Simulation summary

crystal	system	method	remark	Zn 1s binding energy shift in the initial-state approximation, relative to the Zn mean in the pristine film [eV]	initial-state chemical shift of the Zn 1s XPS binding energy from the same atom's defect-free value [eV]
amorphous multicomponent oxide with In, Ga and Zn cations in a mole ratio of 2:1:3	Zn atom (bonded to 4 O; 3.58 Å from the defect) at interstitial H (charge +1; as a hydroxyl; nearest metals Zn at 2.4 Å, Zn at 2.5 Å, In at 2.5 Å, Ga at 2.7 Å and In at 2.7 Å)	r²SCAN	not checked against measurements; a learned potential made the glass; includes a lasting rearrangement of the glass; without the cell's charged background, about 0.2 eV higher per unit of positive charge; with the core hole its sign may differ	-0.16	0.04
amorphous GaZnO_x (Ga/Zn = 1/5)	Zn atom (bonded to 4 O; 3.13 Å from the defect) at an O vacancy (charge +2; the missing O was bonded to 1 Ga and 2 Zn; nearest metals Zn at 1.8 Å, Zn at 1.8 Å, Ga at 2.9 Å, Zn at 3.1 Å and Zn at 3.5 Å)	r²SCAN	not checked against measurements; a learned potential made the glass; without the cell's charged background, about 0.2 eV higher per unit of positive charge; with the core hole its sign may differ	-0.18	-0.34